## RbLaSi(CN2)4 [I-4]
DD-RSH-CAM with spin-orbit coupling results
theoretical bandgap energy: 7.55 eV

## monoclinic I4 K1 Nb1 S1 [C2]
r2SCAN results
electron effective mass: 1.81 m_e

## Y6IrO12 [R-3]
Boltzmann equation in r²SCAN results
coherence fraction κ_C/(κ_P + κ_C) at 300 K from r2SCAN BTE calculations: 8.21 %
average phonon broadening relative to mode frequency at 300 K from the BTE with the r2SCAN functional: 2.05 %

## orthorhombic Al2 Ru3 Si1 [Immm]
r2SCAN results
total magnetic moment per atom: 0.00 μ_B/atom

## triclinic Pd13 Te2 [P-1]
r2SCAN results
bulk elastic modulus: 159 GPa

## monoclinic Se1 Sn2 Te1 [Pm], (110) face
r²SCAN+rVV10 results
specific surface energy: 0.29 J m-2

## Li4Ni3Fe(PO4)4 [Pm]
Boltzmann equation in the hybrid HSE06 results
remark: without scattering by spins
κ_L anisotropy (max/min) at 300 K from the HSE06 phonon BTE: 1.32
smallest eigenvalue of κ_lat (HSE06, phonon BTE, T = 300 K): 3.14 W/(m·K)
Tr(κ_ph)/3 at 300 K at the HSE06 level: 3.65 W/(m·K)

## tetragonal Al1 Cu2 Ga1 Se4 [I-4]
r²SCAN+rVV10 results
volumetric mass density: 5.23 g/cm³
decomposition energy (negative if stable): 1 meV/atom
E_coh: 3.87 eV per atom

## orthorhombic dipotassium pentasulfide (K2S5) [P2_12_12_1]
r2SCAN results
optical dielectric constant calculated with r2SCAN: 4.21

## Mg2CdZnSe4 [I-42m]
Boltzmann equation in r²SCAN+rVV10 results
max/min LTC anisotropy at 300 K (DFT-r2SCAN + BTE): 1.21
κ_lat along the lowest-conductivity axis (T = 300 K, BTE, r²SCAN): 6.27 W/(m·K)
average frequency-normalised phonon broadening at 300 K from r2SCAN including dispersion interactions: 0.9 %
isotropic average of the lattice thermal conductivity tensor at 300 K (Boltzmann transport, r2SCAN meta-GGA): 7.16 W/(m·K)

## orthorhombic C2 Ca1 Ru2 [Fddd], temperature: 1600
PET-MAD corrected by r²SCAN results
spread in axial thermal expansivity (largest minus smallest) from 300 to 1600 K, by molecular dynamics with an interatomic potential corrected by density functional theory: 11.4 ×10⁻⁶ K⁻¹

## trigonal sodium hexahydroxogermanate(IV) (Na2Ge(OH)6) [P-3]
r2SCAN results
theoretical min. direct gap: 5.06 eV
theoretical band gap in the presence of spin-orbit coupling: 4.88 eV

## orthorhombic cobalt digermanide (CoGe2) [Cmce]
r2SCAN results
elastic shear modulus: 77 GPa
Young's modulus E: 197 GPa

## Sb8Se3S9 [P-1]
an independent-particle absorption spectrum (r²SCAN, shifted to HSE06's gap) results
theoretical absorption onset offset E_onset − E_g: 0.09 eV
optical birefringence at 589 nm: 1.180
refractive index at 589 nm: 4.75

## zinc blende beryllium selenide
Boltzmann equation in r²SCAN+rVV10 results
coherence fraction κ_C/(κ_P + κ_C) at 300 K from r2SCAN BTE calculations: 0.35 %
max/min LTC anisotropy at 300 K (DFT-r2SCAN + BTE): 1.00
κ_lat along the lowest-conductivity axis (T = 300 K, BTE, r²SCAN): 105.47 W/(m·K)
average phonon broadening relative to mode frequency at 300 K from the BTE with the r2SCAN functional: 0.18 %
isotropic average of the lattice thermal conductivity tensor at 300 K (Boltzmann transport, r2SCAN meta-GGA): 105.47 W/(m·K)

## monoclinic Bi1 Hg1 Na3 [P2_1/m], (10-1) face
r²SCAN+rVV10 results
specific surface energy: 0.41 J m-2

## tetragonal Ga8 Se1 [I4/mmm]
r2SCAN results
ΔH_f: 0.16 eV per atom

## L13 Pt3Cu
r2SCAN results
majority-minus-minority spin polarisation of the current: 0.00 %
lowest plasma frequency ω_p along any direction: 6.82 eV
plasma frequency maximized over polarization directions: 8.10 eV
ρ_0λ: 6.1 10⁻¹⁶ Ω m²
best-axis resistivity scaling figure of merit ρ_0 × λ: 5.2 10⁻¹⁶ Ω m²
ρλ figure of merit along the least favorable axis: 7.4 10⁻¹⁶ Ω m²

## orthorhombic O3 Pb1 Rb2 [Pnma]
r2SCAN results
lattice thermal conductivity along the most conductive direction at 300 K (BTE, r2SCAN): 1.65 W/(m·K)

## SnP2Se6 [R3]
r²SCAN+rVV10 results
V/N: 26.0 A^3/atom

## MgHgTe2 [I-42d], temperature: 600, bands: hse06, carriers: holes, doping: 19
AMSET without the carriers' screening of phonons (r²SCAN's bands fitted to HSE06's, with spin-orbit coupling) results
S (AMSET, p = 10¹⁹ cm⁻³, T = 600 K): 398 uV/K
maximum p-type power factor at 600 K from AMSET: 8.5 μW/(cm K²)
maximum p-type power factor along the best axis at 600 K from AMSET: 9.2 μW/(cm K²)
ratio of the maximum p-type power factor along the best axis to the worst-axis power factor at the same carrier concentration (AMSET, 600 K): 1.1
peak p-type ZT at 600 K with an assumed lattice thermal conductivity: 0.38

## Hf2Ni [I4/mcm], (310) surface, no spin
r2SCAN results
work function φ: 3.76 eV

## Zr3NiO [Cmcm]
r2SCAN results
volumetric mass density: 7.22 g/cm³
decomposition energy (negative if stable): -25 meV/atom
E_coh: 6.30 eV per atom
density of states at the Fermi energy: 0.63 per eV per atom

## orthorhombic Ga1 Mg2 Sn1 [Amm2]
r²SCAN+rVV10, with independent particles results
film k at 193 nm: 2.03
thin-film refractive index (n) at λ = 193 nm: 0.40